Compound	Space group	Case	Theory	Remark	Result
second transition state in the aqueous cleavage of the Si-O bond of SiF3-OZr(OH)3 (a cluster model of a silicate of Zr) by HF2⁻	-	3 further explicit waters, etchant at 1 mol/L, associative path; at this point: H transfer	ωB97M-V/SMD//B3LYP-D4	-	Wiberg bond order (WBO) of the silicon–oxygen bond to the leaving group 0.71; charge of the central Si in Knizia's intrinsic atomic orbital scheme 2.03 e; net atomic charge of the leaving O from IAO population analysis -0.94 e
amorphous indium-zinc oxide (1:5 In:Zn)	-	O atom (bonded to 1 In and 2 Zn; to 1 In and 3 Zn without the defect; 3.37 Å from the defect) at an O vacancy (charge +2; the missing O was bonded to 3 In and 1 Zn; nearest metals In at 2.3 Å, In at 2.4 Å, In at 2.7 Å, Zn at 2.8 Å and Zn at 3.2 Å)	HSE06 on r2SCAN geometries	such values missed their lab check; a learned potential made the glass	¹⁷O QCC (C_Q) 3.18 MHz
AlSb	F-43m	interstitial H, charge +1, no free-carrier scattering, 1e20 defects/cm³	PBEsol (partly with r2SCAN force constants) + T-matrix and Boltzmann transport	the same calculation in r2SCAN missed its lab check on dopants that give free carriers; the defect's scattering is probably a little low; rough, as an atom is too loosely held to be harmonic	average defect scattering rate of 0.5 THz phonons from the force-constant difference alone 0.077 ns⁻¹; average defect scattering rate of 1 THz phonons from the force-constant difference alone 3.6 ns⁻¹; average defect scattering rate of 1.5 THz phonons from the force-constant difference alone 54 ns⁻¹; average defect scattering rate of 2 THz phonons from the force-constant difference alone 31 ns⁻¹; average defect scattering rate of 3 THz phonons from the force-constant difference alone 8.4 ns⁻¹
Si0.5Ge0.5(100)-(2×1):Cl with one Cl per dimer atom	-	N atom (in C6H16NSi; bonded to 2 C and Si) of reacted SiH3(NiPr2) (split into C6H16ClNSi (with Cl from the slab, with no bond to the surface) and H (on Ge)), 0.82 nm⁻² coverage	r2SCAN on r2SCAN+rVV10 geometries	one random arrangement of the alloy; other products may be lower	ground-state partial charge on N from Bader analysis -1.56 e; atoms-in-molecules (AIM) charge on N with the core vacancy present and its charge counted -1.34 e; extra electrons in the adsorbate's Bader volumes with the core hole relative to the ground state (overestimate of charge transfer) 0.12
NiCl2(a) + H(a) → NiCl(a) + HCl(a) on Ni2Al3(10-11) (Al-terminated)	-	-	harmonic transition-state theory on r2SCAN+rVV10//rev-vdW-DF2	the same calculation in rev-vdW-DF2 missed its lab check on barriers; the saddle is only one stage's, and another may be higher; DFT didn't follow the whole path	log10 of the forward rate constant in s⁻¹ at 200 °C, per site at unit coverages -11.0; log10 of the forward rate constant in s⁻¹ at 300 °C, per site at unit coverages -6.7; log10 of the forward rate constant in s⁻¹ at 400 °C, per site at unit coverages -3.6; log10 of the reverse rate constant in s⁻¹ at 300 °C, per site at unit coverages 11.6
ferroelectric orthorhombic Hf0.5Zr0.5O2 (space group Pca21) with 6.25% of the anion sites occupied by Se	-	σ = 0, Hf16Zr16O60Se4 SQS (one configuration), monodomain, direction 1 = longest axis, direction 3 = +P defined from the fluorite structure	DFT (LDA)	not checked against measurements	elastic stiffness constant C11 336 GPa; elastic stiffness constant C22 309 GPa; elastic stiffness constant C33 316 GPa; elastic stiffness constant C23 136 GPa; elastic stiffness constant C13 121 GPa; elastic stiffness constant C12 186 GPa
H3O⁺-mediated Si–O bond hydrolysis in Si(OH)3–OSi(OSiH3)3 (SiO2 cluster model) in aqueous solution	-	3 additional explicit H₂O, etchant at 1 mol L⁻¹, associative reaction path	LC-ωPBE-D3(BJ)/SMD//B3LYP-D4	this method missed its lab check; the change with temperature is unreliable; probably too high, as the hydronium must stay beside the bond	common logarithm of the transition-state theory (TST) rate per bond per second in 1 molar etchant at 80 °C -1.9; common logarithm of the transition-state theory (TST) rate per bond per second in 1 molar etchant at 160 °C -1.2
reaction CH3C(C)NCCHN* → CH3C(C)NC* + HCN* on Al/Co-terminated CoAl(110) precovered with 3.3 AlCl per nm²	-	surface cell area 0.91 nm²	optB88-vdW//rev-vdW-DF2	not checked against measurements	reaction energy at infinite separation of the adsorbed species -0.71 eV
germanium	-	substitutional gallium paired with a single vacancy (GaGe–VGe), at the measured lattice, charge 0, spin 1/2, about Cs symmetry, nucleus: Ge with 4 Ge at 2.45 to 2.48 Å, 5.91 Å from the atom with the most spin, mean of 2 alike	DFT-HSE06	sensitive to the k-mesh	integrated spin magnetization in the atom's Voronoi volume 0.029 electrons; spin-up minus spin-down s occupation in the atom's PAW sphere 0.005 electrons; net p-electron spin within the atom's projector augmented-wave sphere 0.013 electrons
amorphous oxide with a metal composition of In:Ga:Zn = 1:2:1	-	Zn atom (neighbours O at 1.94, 2.00 and 2.13 Å; H at 1.54 Å; nearest metal Zn at 2.83 Å; 1.54 Å from the defect) at an O vacancy with one H 3.9 Å away (charge -1; as H on metal; the missing O was bonded to 2 Ga and 1 Zn; the metals nearest to the vacant site are Ga at 1.3 Å, Ga at 2.1 Å, In at 2.1 Å, Ga at 3.3 Å and Ga at 3.4 Å)	HSE06 on r2SCAN geometries	such values missed their lab check; a learned potential made the glass; metals trap two of the electrons, and in HSE06 such forms are almost never as stable as charge +1; the sign means little, as η is near 1	⁶⁷Zn quadrupolar coupling constant C_Q -28.6 MHz; quadrupolar asymmetry parameter ηQ 0.97
vanadium	Im-3m	F at a vacancy trap site, vacancies in thermal equilibrium, F2 partial pressure of 1 bar, neglecting compound formation	PBEsol on rescaled r2SCAN geometries	not checked against measurements; run without spin, though r2SCAN would give the crystal moments; beyond the dilute limit, so only a formal value	log10 of the fluorine solubility (atoms per host atom) at 100 °C 8.5; log10 of the fluorine solubility (atoms per host atom) at 400 °C 3.2; log10 of the fluorine solubility (atoms per host atom) at 800 °C 0.7
bare (111)-oriented iridium surface	-	N atom (bonded to 2 C and Hf, and to Ir of the surface; one of 2 alike) of intact adsorbed HfCp(NMe2)3, 0.98 nm⁻² coverage	PBEsol ΔSCF on r2SCAN+rVV10 geometries	not checked against measurements; partly dissociated, with a bond stretched by over 18%	core-level N 1s binding-energy shift (relative to N bonded to 2 C and Hf in gaseous HfCp(NMe2)3, a mean over 3 such atoms, after adding the adsorbate-free surface's work function) 0.98 eV
TiN(001)/a-Al2O3/TiN(001) MIM structure	-	O atom (bonded to 3 Al at 1.77 to 1.87 Å; 3.3 Å from the defect's centre; 5.4 Å into the amorphous Al2O3 from the electrode's outer plane) at an O vacancy (2.2 Å into the amorphous Al2O3 from the electrode's outer plane) in a stack	LAK ΔSCF on r2SCAN geometries	atoms' shifts narrowly missed their lab check; one small model of the interface; the stack has a lower, rebuilt form; the oxide's binding energies are probably too high	O 1s BE (vs. EF, calibrated to one measured line) 532.66 eV
hydroxylated (101) surface of α-cristobalite SiO2, 4.9 OH nm⁻², all single silanols	-	reaction O-Cu(dmap)* + N2H4 → O-Cu(NHNH2)* + Hdmap (co-reactant's ligand exchange; following O-H* + Cu(dmap)2 → O-Cu(dmap)* + Hdmap; the grafted Cu is bonded to one O and one OH of the surface; dmap = 1-dimethylamino-2-propoxo), 1.63 nm² surface cell	HSE06-D3(BJ)//r2SCAN+rVV10	r2SCAN+rVV10 missed its lab check on barriers; a lower path may exist; the reference surface relaxed to a lower form	ΔE‡ (from the adsorbed state) 1.24 eV; saddle-point energy relative to the separated reactants 0.33 eV; reverse barrier from the adsorbed products 0.26 eV; maximum uphill energy along the full pathway through desorption, from any state to any later one 1.99 eV
Y/Mo co-substituted Hf0.5Zr0.5O2 (monoclinic, P21/c) with cation fractions of 12.5% and 6.25%, respectively	-	relaxed lattice parameters and positions (zero stress), one Hf13Zr13Y4Mo2O64 SQS, no configurational averaging	r2SCAN+rVV10	-	β 99.0 °; volume per cation site 35.02 Å^3
CaMgSi2O6 in non-crystalline form	-	reaction Si-O + NH3 → Si-NH2 + H-O of one molecule with one Si-O bond, at one 1.6 Å bond picked as typical, with the attacked Si bonded to 4 O, and the leaving O to 1 Si, 1 Mg and 1 Ca at angles of 118° and 144° to the bond	transition-state theory on r2SCAN+rVV10	not checked against measurements; a learned potential made the glass; other bonds change too; the search is unsure in glasses with a metal; includes the molecule's move from another atom, where it may react more easily; leaves out any barrier to the bond's final parting; no tunnelling or back reaction	log₁₀ of the elementary-step rate constant in s⁻¹ once the molecule has reached the bond, at 400 °C 2.8; log₁₀ of the elementary-step rate constant in s⁻¹ once the molecule has reached the bond, at 900 °C 7.4
IGZO	P2/m	fluorine substituting for oxygen paired with tungsten substituting for indium (FO–WIn), with cation ordering, the In site having 6 O at 2.19 Å on average and the O site 1 Ga + 3 In at 2.15 Å on average, spin moment 1 μB at charge +3 and 2 μB at charge +2	DD-r2SCAN	the pair isn't bound at some charges; such values missed their lab check	vertical emission energy for radiative electron capture at charge state +3 0.07 eV; Franck-Condon photoionization energy for electron release from charge +2 2.38 eV; vertical PL energy, valence band hole captured by the defect at q = +2 1.71 eV; E_abs for hole photoemission to the valence band from q = +3 (vertical) 4.01 eV
amorphous gallium-zinc oxide (1:1 Ga:Zn)	-	Zn atom (with a share of the trapped electrons; neighbours O at 1.85 and 2.33 Å; nearest metal Ga at 2.40 Å; 2.17 Å from the defect) at an O vacancy holding one H (charge -1; as H on metal; the missing O was bonded to 2 Ga and 1 Zn; nearest metals Ga at 1.7 Å, Ga at 2.0 Å, Zn at 2.2 Å, Ga at 3.6 Å and Ga at 3.6 Å)	DFT-r2SCAN	a learned potential made the glass; metals trap two of the electrons	change in atomic-sphere s occupancy Δns (same atom, with the defect minus without) 0.20
bixbyite indium oxide	-	carbon substituting for oxygen paired with titanium substituting for indium (CO–TiIn), minimum-energy configuration at every charge state	DD-r2SCAN	not checked against measurements	lowest of the three principal elastic dipole components, charge +1, Fermi level pinned to the VBM (positive = lattice dilation) -7.5 eV; elastic dipole P_mid (intermediate eigenvalue, positive for outward expansion of the crystal), charge +1, EF = VBM -2.7 eV; highest principal component of the elastic dipole tensor, P_max (charge state +1, Fermi level at the valence band maximum, positive for expansion of the host) 0.8 eV
aluminum phosphide	F-43m	under [100] uniaxial tensile stress	DFT-r2SCAN	this method missed its lab check; in r2SCAN an instability sets in before the peak	theoretical tensile strength, taken at the first true-stress peak 34.6 GPa; ratio of theoretical strength to Young's modulus (σth/E) 0.369
interstitial O near the orthorhombic Hf0.5Zr0.5O2(100)/amorphous Al2O3 interface	-	0.6 Å into the orthorhombic Hf0.5Zr0.5O2 from interface 1, bonded to 1 Hf + 1 O + 1 Zr at charge 0, bonded to 2 Al + 1 Hf + 1 Zr at charge -2	DFT-HSE06	one site in one model; the defect moves or rebonds away from this site; its depth differs with its charge	net magnetic moment (spin only) in charge state -2 0.00 μB; shortest bond distance from the O atom, to a neighbouring Al, charge state -2 1.999 angstrom; IAO charge of the O atom, charge state -2 -0.85 e
amorphous oxide with a metal composition of In:Ga:Zn = 10:1:1	-	O atom (bonded to 3 In and 1 Ga; 3.59 Å from the defect) at interstitial H (charge -1; as a hydroxyl; nearest metals In at 2.7 Å, In at 2.8 Å, In at 2.8 Å, In at 3.0 Å and In at 3.0 Å)	DFT-r2SCAN	not checked against measurements; a learned potential made the glass; metals trap two of the electrons, and in HSE06 such forms are almost never as stable as charge +1; includes a lasting rearrangement of the glass; without the cell's charged background, about 0.2 eV higher per unit of positive charge; with the core hole its sign may differ	initial-state O 1s core-level shift (CLS) from the mean O binding energy in the defect-free film 0.39 eV; ΔEB(O 1s, initial state) with respect to the same site in the defect-free cell -0.10 eV
amorphous gallium-zinc oxide (2:1 Ga:Zn)	-	24 Zn atoms, sample 6, generated by quenching, no defect introduced	r2SCAN with semicore states	such values missed their lab check; a learned potential made the glass	⁶⁷Zn C_Q magnitude averaged over all sites 25.8 MHz; site-averaged magnitude of the ⁶⁷Zn NMR quadrupolar coupling C_Q (20 sites with 4 O in the first coordination shell) 24.2 MHz; site-averaged magnitude of the ⁶⁷Zn NMR quadrupolar coupling C_Q (3 sites with 5 O in the first coordination shell) 24.0 MHz
amorphous indium-gallium oxide (1:1 In:Ga)	-	O atom (neighbours Ga at 1.90 Å (which has 4 O), Ga at 1.94 Å (4 O), Ga at 2.03 Å (6 O), In at 2.38 Å (6 O); 3.9 Å from the defect) at an O vacancy (charge +2; the missing O was bonded to 3 Ga; nearest metals Ga at 2.2 Å, Ga at 2.2 Å, Ga at 2.8 Å, Ga at 2.9 Å and Ga at 3.5 Å)	LAK with a full core hole on r2SCAN geometries	such values missed their lab check; a learned potential made the glass	O K-edge NEXAFS onset shift referenced to the same atom without the defect 0.33 eV; shift in the center of gravity of the O K-edge absorption relative to the same atom without the defect -0.26 eV
Zn on Al's site near the interface of amorphous Al2O3 on amorphous InGaZnO4	-	0.4 Å into the amorphous Al2O3 from interface 2, at a site bonded to 4 O	DFT-HSE06	one site in one model; this method missed its lab check	A_iso(17O) of the atom with the highest spin population, q = 0 -78.7 MHz
amorphous In-Zn oxide (In:Zn = 5:1)	-	O atom (bonded to 3 In; to 4 In without the defect; 2.95 Å from the defect) at an O vacancy holding one H (charge +1; as H on metal; the missing O was bonded to 1 In and 2 Zn; nearest metals Zn at 1.8 Å, Zn at 1.9 Å, In at 2.0 Å, In at 3.2 Å and In at 3.7 Å)	DFT-r2SCAN	not checked against measurements; a learned potential made the glass; without the cell's charged background, about 0.2 eV higher per unit of positive charge; with the core hole its sign may differ	initial-state O 1s core-level shift (CLS) from the mean O binding energy in the defect-free film 0.19 eV; ΔEB(O 1s, initial state) with respect to the same site in the defect-free cell -0.10 eV
reaction 3/2 Mo2N(s) + MoCl5(g) → 5/2 MoCl2(s) + 3/2 MoN(s)	-	-	r2SCAN+rVV10//rev-vdW-DF2	this method missed its lab check, putting depositions too far uphill	E_elec(products) − E_elec(reactants) -3.51 eV; reaction Gibbs energy at 200 °C with all gaseous species at partial pressures of 1 bar -2.18 eV; reaction Gibbs energy at 300 °C with all gaseous species at partial pressures of 1 bar -1.92 eV; reaction Gibbs energy at 400 °C with all gaseous species at partial pressures of 1 bar -1.67 eV
COOH on Ru(0001) with 1.3 chd nm⁻² preadsorbed	-	1.59 nm² cell, chd: 1,3-cyclohexadiene	rev-vdW-DF2	this method missed its lab check on clean surfaces; the search may have missed a lower arrangement of the layer; the clean surface's cell may differ in width	coverage-induced change in adsorption energy from the clean surface (positive if weaker) -0.04 eV
amorphous indium-zinc oxide (1:1 In:Zn)	-	Zn atom (neighbours O at 1.88, 1.90 and 2.03 Å; H at 1.65 Å; nearest metal Zn at 2.90 Å; 1.65 Å from the defect) at an O vacancy holding one H (charge +1; as H on metal; the missing O was bonded to 1 In and 2 Zn; nearest metals Zn at 1.8 Å, In at 2.1 Å, Zn at 2.4 Å, Zn at 3.4 Å and Zn at 3.5 Å)	DFT-r2SCAN	not checked against measurements; a learned potential made the glass; the structure isn't a minimum in HSE06; without the cell's charged background, about 0.2 eV higher per unit of positive charge; with the core hole its sign may differ	initial-state Zn 1s core-level shift (CLS) from the mean Zn binding energy in the defect-free film 0.77 eV; ΔEB(Zn 1s, initial state) with respect to the same site in the defect-free cell 1.07 eV
fluorine-terminated rutile SnO2(110) at 9.3 F nm⁻²	-	reaction Sn* + 4 F* + 2 CH3OH(g) → Sn vacancy + SnF2(OCH3)2(g) + 2 HF(g) at a top Sn atom (originally bonded to 5 O and 1 F), 1.29 nm² surface cell	ωB97M-V//r2SCAN+rVV10	r2SCAN+rVV10 missed its lab check on which materials etch; sensitive to the slab's thickness	overall reaction energy per atom removed 6.45 eV
aqueous cleavage of the Si-O bond of Si(CH3)2-O in the ring Si(CH3)2O(SiH2O) (a cluster model of a low-k organosilicate) by water (helped by H3PO4)	-	3 additional explicit H₂O, etchant at 1 mol L⁻¹, associative reaction path	r2SCAN-D4/SMD//B3LYP-D4	this method missed its lab check	Gibbs free energy barrier at 25 °C (largest rise from the reactants or any preceding minimum) 40.7 kJ/mol; common logarithm of the transition-state theory (TST) rate per bond per second in 1 molar etchant at 25 °C 5.7
amorphous In-Ga oxide (In:Ga = 1:2)	-	H atom (neighbours Ga at 1.55 Å (which has 3 O); nearest O at 2.63 and 2.76 Å) at interstitial H (charge -1; as H on metal; nearest metals Ga at 1.5 Å, In at 2.7 Å, Ga at 2.8 Å, Ga at 3.5 Å and Ga at 3.6 Å)	LAK on r2SCAN geometries	such values missed their lab check, which had only other elements; a learned potential made the glass; usually not the lowest form at this charge; includes a lasting rearrangement of the glass	electric quadrupole coupling constant C_Q of the ²H nucleus 0.083 MHz; quadrupolar asymmetry parameter ηQ 0.11